We ran rev-vdW-DF2//r2SCAN+rVV10 on the reaction Ru(tmm)(CO)3 → Ru(tmm)(CO)2* + CO* (Ru(tmm)(CO)3 = tricarbonyl(trimethylenemethane)ruthenium) at a full inhibitor layer of pinacolborane (bound by HBpin → BC6H12O2* + ½ H2; 2.5 per nm²), less one molecule per cell, on bare Ru(0001) (1.57 nm² cell) (remark: not checked against measurements) and found that its energy of the adsorbed products relative to the separated reactants is -3.63 eV. We ran transition-state theory on rev-vdW-DF2//r2SCAN+rVV10 on MoCl5 adsorbed on a full inhibitor layer of octylphosphonic acid (bound by OctPO3H2 → PC8H18O3* + ½ H2; 5.4 per nm²) on clean (110) surface of tungsten (1.48 nm² supercell) (remark: not checked against measurements; each molecule is taken to wait as the bound ion; the adsorbed precursor is ionized, so this holds only at about one per cell; with estimated vibrations) and found that its E_a(molecular desorption, 400 °C) in the Arrhenius rate law is 1.31 eV, its log10 of the rate coefficient for molecular desorption in s⁻¹ at 250 °C is 4.2, its log10 of the rate coefficient for molecular desorption in s⁻¹ at 400 °C is 7.0 and its log10 of the rate coefficient for molecular desorption in s⁻¹ at 550 °C is 8.8. When the reaction O-H* + Hf(NO3)4 → O-Hf(NO3)3* + HNO3 at a full inhibitor layer of aniline (bound by aniline + OH* → C6H6N* + H2O; 4.2 per nm²) on a-HfO2 with a surface OH coverage of 6.7 per nm² (supercell area 1.19 nm², p_gas = 10 Pa) is calculated with transition-state theory on HSE06-D3(BJ)//r2SCAN+rVV10 (remark: not checked against measurements; a surface atom is drawn up, over an unknown barrier; from a constrained structure, not a true saddle; its electronic state is in doubt; one patch of a glass that a learned potential made; the top may be a constrained point on the way into the layer; with estimated vibrations), the log10(r_net / s⁻¹) per site at 150 °C, competing reactions neglected is -30.5, the log10(r_net / s⁻¹) per site at 250 °C, competing reactions neglected is -25.4 and the log10(r_net / s⁻¹) per site at 350 °C, competing reactions neglected is -21.9. When the reaction Ru(EtCp)(dmpd) → C14H19Ru* + H* (by C-H scission; Ru(EtCp)(dmpd) = (2,4-dimethylpentadienyl)(ethylcyclopentadienyl)ruthenium) at a full inhibitor layer of 3-hexyne (bound by hexyne → C6H9* + ½ H2; 2.7 per nm²) on clean (111) surface of copper (supercell area 1.48 nm², p_gas = 10 Pa) is calculated with transition-state theory on r2SCAN+rVV10 (remark: not checked against measurements; a product has no bond to the surface, and might desorb; an unconfirmed saddle; the inhibitors move aside, over an unknown barrier; with estimated vibrations), the lg(k_rev/s⁻¹), T = 250 °C is 8.0. We ran transition-state theory on HSE06-D3(BJ)//r2SCAN+rVV10 on the reaction N-H* + Ru(tmm)(CO)3 → N-Ru(CO)3(tmm·H)* (Ru(tmm)(CO)3 = tricarbonyl(trimethylenemethane)ruthenium) on α-cristobalite SiO2(101) slab terminated with NH2 at 4.9 groups/nm² (supercell area 1.63 nm², p_gas = 10 Pa) (remark: r2SCAN+rVV10 missed its lab check on sticking probabilities; a lower path may exist; the product can fall back, so it assumes a further step that takes 1 s; the slab has a lower form; the surface is metastable, as it has a lower form; with estimated vibrations) and found that its log10(r_net / s⁻¹) per site at 150 °C, competing reactions neglected is -11.5, its log10(r_net / s⁻¹) per site at 250 °C, competing reactions neglected is -11.9, its log10(r_net / s⁻¹) per site at 350 °C, competing reactions neglected is -12.2 and its log10(r_net / s⁻¹) per site at 450 °C, competing reactions neglected is -12.4. When the reaction Mo(CO)6 → Mo(CO)5* + CO on TiN(111), with a full layer of NH in the places of the next N (0.93 nm² cell, gas at 10 Pa) is calculated with transition-state theory on r2SCAN+rVV10 (remark: this method missed its lab check on sticking probabilities; a lower path may exist), the log10(r_net / s⁻¹) per site at 150 °C, competing reactions neglected is -9.4, the log10(r_net / s⁻¹) per site at 250 °C, competing reactions neglected is -7.4, the log10(r_net / s⁻¹) per site at 350 °C, competing reactions neglected is -6.0 and the log10(r_net / s⁻¹) per site at 450 °C, competing reactions neglected is -5.0. When the reaction O-H* + MoF6 → O-MoF5* + HF at a full inhibitor layer of ethanol (bound by EtOH + OH* → C2H5O* + H2O; 5.4 per nm²), less one molecule per cell, on a-Al2O3 with a surface OH coverage of 7.2 per nm² (1.11 nm² supercell) is calculated with optB88-vdW//r2SCAN+rVV10 (remark: not checked against measurements; one patch of a glass that a learned potential made; the slab has a lower form), the increase in TS energy caused by the inhibitor, relative to the uninhibited surface, each at its best site is 0.96 eV. We ran r2SCAN+rVV10 on the reaction Si(OH)(OtBu)3 → Si(OtBu)3* + OH* (Si(OH)(OtBu)3 = tris(tert-butoxy)(hydroxy)silane) at a full inhibitor layer of (dimethylamino)trimethylsilane (bound by SiMe3(NMe2) → SiC5H14N* + ½ H2; 2.0 per nm²) on clean (110) surface of molybdenum (1.54 nm² supercell) (remark: not checked against measurements; a product has no bond to the surface, and might desorb; other bonds change too; the inhibitors move aside, over an unknown barrier) and found that its energy of the adsorbed products relative to the separated reactants is -1.32 eV.